When Ga2AsN in P-4m2 is calculated with r²SCAN, the density is 5.748 g/cm³, the mean distance to the nearest neighbour is 2.140 Å, the mean distance from As to its 4 nearest neighbours is 2.364 Å and the mean distance from N to its 4 nearest neighbours is 2.066 Å.
We ran PBEsol on magnesium cadmium mercury telluride (MgCd2HgTe4) in Pm (P = 4 GPa) and found that its calculated smallest direct gap is 0.708 eV.